## hydroxylated monoclinic HfO2(-111), with 2.3 terminal OH and 2.3 bridging OH per nm², band of the rock of CH3 bonded to Si (mixed with the antisymmetric Si-C stretch of CH3 bonded to Si; the 3rd highest in wavenumber of 3 such; 3 modes per cell) at the reacting site after the step O-H* + SiMe3(NMe2) → O-SiMe3* + HNMe2, 1.3 nm² cell
r²SCAN+rVV10 results
remark: the product may have lower forms
relative weight of the specified vibration in the band: 69 %

## clean Ru(0001) surface, reaction CH3O3S* → CH3* + O3S* at a full inhibitor layer of methanesulfonic acid (bound by MeSO3H → CH3SO3* + ½ H2; 5.7 per nm²), 1.57 nm² supercell
optB88-vdW//r²SCAN+rVV10 results
remark: r2SCAN+rVV10 missed its lab check on layers' densities and losses
activation energy barrier: 1.26 eV

## silicon (Si), Zn_{Si}–Cu_{i}, charge 0, spin 1/2, about Cs symmetry, nucleus: Zn with 4 Si at 2.27 to 2.55 Å and 1 Cu at 2.32 Å, part of the defect, 2.55 Å from the atom with the most spin
HSE06 results
remark: the isotropic part lacks core polarization
⁶⁷Zn HFC tensor eigenvalue of least magnitude: 7.94 MHz
zinc-67 hyperfine interaction along the principal axis of intermediate coupling strength: -13.0 MHz
⁶⁷Zn principal hyperfine coupling constant (largest in magnitude): -15.2 MHz

## α-cristobalite SiO2(101) slab with single (Q3) silanols at a coverage of 4.9 nm⁻², C atom (in C7H13HfN2; bonded to 3 H and N; one of 2 alike) of the adsorbed product of the step O-Hf(C5H5)(NMe2)2* + NH3 → O-Hf(C5H5)(NH2)(NMe2)* + HNMe2 (earlier: HfCp(NMe2)3 binds at O-H and loses NMe2 as HNMe2), θ = 0.61 nm⁻²
PBEsol ΔSCF on r²SCAN+rVV10 geometries results
remark: its lab check passed, but had no case like this; the product may have lower forms
carbon 1s ionisation energy referred to the adsorbate-free surface's vacuum level after calibration against a single measured line: 291.16 eV

## third transition state in the aqueous cleavage of the Si-O bond of Si(NH2)(OH)2-OSiH3 (a cluster model of silicon oxynitride) by HF, 3 further explicit waters, etchant at 1 mol/L, associative path; at this point: 3 H transfers
B3LYP-D4/C-PCM results
Si–O(leaving group) distance: 1.807 angstrom
modulus of the imaginary frequency ωi: 623 cm-1

## amorphous InGaZnO4, In atom (neighbours O at 2.03, 2.10, 2.13, 2.13 and 2.30 Å; nearest metal Ga at 2.89 Å; 2.46 Å from the defect) at interstitial H (charge +1; as a hydroxyl; nearest metals In at 2.5 Å, Ga at 2.5 Å, Zn at 2.5 Å, In at 2.5 Å and In at 3.0 Å)
HSE06 on r²SCAN geometries results
remark: such values missed their lab check, which had only other elements; a learned potential made the glass
¹¹⁵In nuclear quadrupole coupling constant (C_Q): 230 MHz
electric field gradient asymmetry parameter: 0.39

## gas-phase dissociative ionization e⁻ + CF3C≡CF → C3F3 + F⁺ + 2 e⁻, parent molecule: tetrafluoropropyne
CCSD(T)//ωB97X-D3(BJ) results
thermodynamic threshold energy at 0 K: 22.34 eV

## zinc telluride (ZnTe) (space group F-43m, cubic), mercury replacing zinc at the intrinsic stacking fault on the (111) plane, charge state 0
HSE06 on r²SCAN geometries results
remark: not checked against measurements
ΔE_seg (site adjacent to the fault plane, nearest position, negative = segregation favored): -0.010 eV

## O-deficient site (V_O) with added H close to the a-HfO2/a-In3GaZn2O8 interface, 0.1 Å into the a-HfO2 from interface 1
HSE06 results
remark: one site in one model; a lower structure may be missing; the passivant doesn't stay bonded at the defect; includes a wider rearrangement of the stack; not checked against measurements
H binding energy at fixed charge state q = +2 (free-atom reference, positive = bound): 2.20 eV
energy required to remove the H atom to a free atom, with the Fermi level at the VBM of amorphous In3GaZn2O8: 5.58 eV
energy required to remove the H atom to a free atom, with the Fermi level at midgap of amorphous In3GaZn2O8: 4.45 eV
binding energy with respect to atomic H (positive = exothermic binding) at EF = EC of amorphous In3GaZn2O8: 3.32 eV

## amorphous Si3N4 with NH2 and NH surface densities of 4.3 and 4.3 nm⁻², respectively, surface Si atom (bonded to 4 N, and to N of the adsorbate; 1.7 Å below the adsorbate-free surface's top heavy atom) beside intact adsorbed N2H4, θ = 0.86 nm⁻²
PBEsol ΔSCF on r²SCAN+rVV10 geometries results
remark: its lab check passed, but had no case like this; one small patch, and a learned potential made the glass; the surface is metastable, as it has a lower form
silicon 2p3/2 ionisation energy referred to the adsorbate-free surface's vacuum level after calibration against a single measured line: 105.26 eV
EB(Si 2p3/2) − EB(substrate Si 2p3/2): 0.15 eV

## planar-constrained hexagonal h-AlN with 8.33% of the cations replaced by Sc, lattice-matched in plane to wurtzite (0001), biaxially strained by +2%, one SQS supercell (Al44Sc4N48)
HSE06 on r²SCAN+rVV10 geometries results
remark: not checked against measurements
energy difference from the wurtzite film, E − E_film(wurtzite): 232.9 meV per formula unit

## rhodium (Rh) (space group Fm-3m, cubic), diffusion of interstitial H, H2 pressure of 1 bar, dilute-solution approximation, neglecting tunneling and compound formation
r²SCAN + harmonic transition-state theory results
remark: this method missed its lab check on activation energies
log₁₀ of the permeability Φ (atoms m⁻¹ s⁻¹) at 100 °C: 10.2
log₁₀ of the permeability Φ (atoms m⁻¹ s⁻¹) at 400 °C: 14.3
log₁₀ of the permeability Φ (atoms m⁻¹ s⁻¹) at 800 °C: 16.2

## the reaction SiCl4* → SiCl3* + Cl* on Si-terminated tetragonal MoSi2(112) precovered with 3.2 CH per nm², 1.24 nm² cell
rev-vdW-DF2 results
remark: not checked against measurements
reaction energy E_rxn, non-interacting separate adsorbates: -1.83 eV

## wurtzite-type Al0.67Sc0.33N with lanthanum substituted on 16.7% of the cation sites, (0001) growth plane, +1% biaxial strain, disorder represented by a single quasi-random Al24Sc16La8N48 supercell
LDA results
remark: the same calculation in r2SCAN+rVV10 missed its lab check
ion-clamped dielectric constant perpendicular to c: 6.41
high-frequency relative permittivity ε∞ along c: 6.59

## isolated system of one neutral aluminum atom and one neutral manganese atom, lowest-energy electronic solution found, vs. two non-interacting atoms
scalar-relativistic Hartree-Fock results
remark: not checked against measurements
pair interaction energy at an interatomic distance of 1 Å: 66.99 eV
pair interaction energy at an interatomic distance of 1.1 Å: 44.39 eV
pair interaction energy at an interatomic distance of 1.2 Å: 30.00 eV
pair interaction energy at an interatomic distance of 1.3 Å: 20.90 eV
pair interaction energy at an interatomic distance of 1.4 Å: 14.98 eV
pair interaction energy at an interatomic distance of 1.5 Å: 10.95 eV

## electron-induced heterolytic cleavage of gas-phase RhS into the Rh cation and the S anion
B2GP-PLYP-D3(BJ)//ωB97X-D3(BJ) results
remark: not checked against measurements; an atom's spin-orbit lowering may be too small
thermodynamic threshold energy at 0 K: 9.12 eV